First-principles data

DFT-PBE run on TiMoS₄ (Cm), ultrathin sheet, 1 layer finished: density of states within about 0.2 eV of the Fermi level = 0.539 states/eV per atom
vdW-DF run on Sr₂PdO₃ (Immm), neutral Pd vacancy, under +3.6% of biaxial strain in the (001) plane, 30-atom cell, from the pure elements (remark: doubtful: it includes the strain energy of another functional's geometry) finished: formation energy = 1.87 eV